Calculated properties

InYF6 (P4/mmm), +1.5% biaxial strain parallel to (110), zero out-of-plane strain by r2SCAN -> conduction-band effective mass 0.59 m_e
SnTiPb2O6 (I4mm) by PBEsol -> conduction-band effective mass 0.32 m_e
TiSn2SiO8 (P3m1), at 2 GPa by PBEsol -> conduction-band effective mass 0.76 m_e
ordered Mo0.5W0.5SSe (P-6m2) by rev-vdW-DF2 -> conduction-band effective mass 0.43 m_e
GaAl2B3N6 (Cm), +0.75% uniaxial strain along [010] by PBE+D3(BJ) -> conduction-band effective mass 0.58 m_e
VTaO5 (P21/m) by r2SCAN -> conduction-band effective mass 2.83 m_e
ordered PbS0.25Se0.25Te0.5 (P3m1) by PBE -> conduction-band effective mass 0.57 m_e
hexagonal La2O3 (P-3m1), +1.6% biaxial strain in the (0001) plane by r2SCAN -> conduction-band effective mass 1.22 m_e
ordered PbS0.25Se0.5Te0.25 (C2/m), -1% strain applied along the [010] axis by PBEsol (remark: doubtful: the gap is so narrow that the bands may be inverted) -> conduction-band effective mass 0.11 m_e
Ti3SiC4 (P-43m) by PBE -> conduction-band effective mass 0.69 m_e
Al2GaN3 (P63mc) by PBE+D4 -> conduction-band effective mass 0.25 m_e
Hf2SnCaO6 (Amm2) by PBEsol -> conduction-band effective mass 0.77 m_e